DFT results

Formula & Symmetry & System & Method & Remark & Lowest resonant phonon-scattering frequency (sharp or broad, from the scattering phase shifts) [THz] \\
\hline
4H-SiC & P63mc & W on Si's site, 4H polytype, quasi-cubic (k) Si site, charge +1, 1 unpaired electron & r2SCAN + T-matrix & not checked against measurements; the defect's scattering is probably a little low; a charged defect's resonance can depend on the cell's size; leaves out scattering by the defect's spin or reorientation; rough, as its electronic state depends on the k-points & 3.1 \\